compound & space group & method & result \\
\hline
Ta$_{2}$CrRh & P4/mmm & DFT-r2SCAN & quadrupole coupling size (Cr) 9.19 MHz; highest NQR line (Cr) 4.60 MHz; field gradient Vzz (Rh) -7.48 ×10²¹ V/m²; field gradient's asymmetry (Rh) 0.00 \\
La7TcBr12 & R-3 & r²SCAN+rVV10 & electrons per atom (filled shells, Br 4p) 5.3; band centre from the valence band top (filled shells, Br 4p) -4.89 eV \\
Fe$_{2}$Co$_{3}$Zn & Cmmm & DFT-r2SCAN & nearest neighbours (Fe–Co) 2.42 Å; nearest neighbours (Co–Zn) 2.47 Å \\
K$_{3}$Sm$_{2}$HoO$_{6}$ & C2/m & DFT-r2SCAN & nearest neighbours (Ho–O) 2.30 Å; nearest neighbours (Sm–O) 2.37 Å; nearest neighbours (K–O) 2.78 Å \\
ZrPd$_{4}$Zn$_{3}$ & R$\bar{3}$m & DFT-r2SCAN & absorption of a small sphere in water (400 to 700 nm) 17 μm²/μm³; absorption of a small sphere in water (700 to 1350 nm) 6.9 μm²/μm³ \\
VCr$_{5}$Ir$_{6}$ & Immm & DFT-r2SCAN & volume 13.6 Å³ per atom \\
MnAu$_{6}$Ga & C2/m & DFT-r2SCAN & magnetisation 0.39 T; spin polarisation at Fermi level 1 % \\
C$_{6}$H$_{13}$N$_{15}$O$_{5}$ & P$\bar{1}$ & r²SCAN+rVV10 & formation energy -0.19 eV per atom \\
Tl$_{3}$Ho$_{2}$PuS$_{6}$ & C2/m & r²SCAN+rVV10 & volume 25.9 Å³ per atom \\
BaMg3In9 & C2/m & DFT-r2SCAN & permittivity at 633 nm (ε1) -24; permittivity at 633 nm (ε2) 26 \\
CaPdPtGa$_{2}$ & P4/nmm & DFT-r2SCAN & electrons per atom (filled shells, Pd 4d) 9.3; band centre from the Fermi level (filled shells, Pd 4d) -3.56 eV; electrons per atom (filled shells, Pt 5d) 9.1; band centre from the Fermi level (filled shells, Pt 5d) -3.76 eV; electrons per atom (filled shells, Ga 4s) 1.3; band centre from the Fermi level (filled shells, Ga 4s) -6.76 eV \\
spinel MgMn$_{2}$O$_{4}$ & I4$_{1}$/amd & r²SCAN+U & nearest neighbours (Mn–O) 1.93 Å; nearest neighbours (Mg–O) 1.98 Å \\
SrZn3Ga2 & C2/m & DFT-r2SCAN & mean Bader charge (Sr) 1.35 e; mean Bader charge (Zn) -0.09 e; mean Bader charge (Ga) -0.54 e \\
MoCrSi$_{4}$ & C2/m & DFT-r2SCAN & elastic constant (C44) 202 GPa; elastic constant (C55) 199 GPa; elastic constant (C66) 215 GPa; elastic constant (C15) -0.4 GPa; elastic constant (C25) -8.1 GPa; elastic constant (C35) 43.3 GPa \\
Ba$_{3}$Be$_{2}$[B$_{4}$O$_{9}$(OH)](BO$_{3}$) & Cm & r²SCAN shifted to the HSE06 gap & refractive index at long wavelengths 1.65; electronic permittivity 2.72; refractive index at 589 nm 1.66; birefringence at long wavelengths 0.049; birefringence at 589 nm 0.051; Abbe number 68 \\
Cr$_{2}$UVO$_{8}$ & Cmmm & r²SCAN+U shifted to the HSE06 gap & refractive index at long wavelengths 2.49; electronic permittivity 6.20; refractive index at 589 nm 2.71; birefringence at long wavelengths 0.308; birefringence at 589 nm 0.435; onset of direct absorption at 1 per μm 2.54 eV \\